Simulation summary

Within ωB97M-V//ωB97X-D3(BJ), the metathesis reaction GaF₃ + Ga(CH₃)₃ → Ga(CH₃)F₂ + Ga(CH₃)₂F in the gas phase (remark: not checked against measurements) is found to have a ΔH of reaction at 298 K of -74.3 kJ mol⁻¹, a ΔG of reaction at 100 °C and 1 bar of -81.9 kJ mol⁻¹, a ΔG of reaction at 200 °C and 1 bar of -83.9 kJ mol⁻¹, a ΔG of reaction at 300 °C and 1 bar of -85.8 kJ mol⁻¹ and a ΔG of reaction at 400 °C and 1 bar of -87.7 kJ mol⁻¹.